Calculated properties

Formula; Space group; System; Method; Remark; Result
W₁₀O₂₉; No. 10; shear strain of +3.6% between the [001] and [010] directions; DFT-HSE06; doubtful: the cell isn't fully relaxed; "density of states N(E) averaged over approximately E_F ± 0.4 eV 0.086 states/eV per atom; total energy per atom referenced to zero strain 2.809 meV per atom; shearing stress 2.308 GPa"
Mg₆FeCoC₈; No. 2; -; DFT-PBEsol; -; "density of states N(E) averaged over approximately E_F ± 0.4 eV 0.233 states/eV per atom; spin polarization near E_F -9.82 %; largest on-site spin moment 0.934 μ_B"
CoPt₁₂Ni₃; No. 123; constrained to the CoPt₁₂Pd₃ lattice; DFT-r2SCAN; -; "density of states N(E) averaged over approximately E_F ± 0.4 eV 1.129 states/eV per atom; spin polarization near E_F -36.84 %; largest on-site spin moment 2.285 μ_B"
vanadia (V₂O₅); No. 139; constrained to the Nb₂O₅ lattice; r²SCAN+rVV10; -; "density of states N(E) averaged over approximately E_F ± 0.4 eV 0.225 states/eV per atom; largest on-site spin moment 0.523 μ_B"
LaFeSe3; Pnma; -; MS-B86bl; -; "density of states N(E) averaged over approximately E_F ± 0.4 eV 0.437 states/eV per atom; spin polarization near E_F -3.94 %; largest on-site spin moment 2.627 μ_B"
HfZr₂Pt₄Ge₄; No. 71; -; DFT-HSE06; doubtful: the average over energy may be far from the value at the Fermi level itself, and can even change the other way; density of states N(E) averaged over approximately E_F ± 0.4 eV 0.221 states/eV per atom
RuCo2Ni2Si10; R3m; -2.4% biaxial strain in the (0001) plane; DFT-HSE06; -; density of states N(E) averaged over approximately E_F ± 0.4 eV 0.196 states/eV per atom
BaWO₃; No. 221; -; DFT-r2SCAN; -; density of states N(E) averaged over approximately E_F ± 0.4 eV 0.350 states/eV per atom